Within AM05, Cs2Te3 in Cmc21 (+2% uniaxial strain along [100], other dimensions held) is found to have a harmonic mean of the directional hole effective masses of 1.285 m_0.